DFT results

crystal  symmetry  case  method  weighted hole mobility, the mobility times the density-of-states mass to the power 3/2 [cm²/(V s)]  momentum relaxation time of holes [fs]  size of the Seebeck coefficient with 10¹⁸ holes per cm³, by that model [μV/K]  holes' density-of-states mass on HSE06's bands [mₑ]
Ba2PCl  R-3m  carriers: holes  PBEsol, with HSE06's band energies  24  2  720  8.77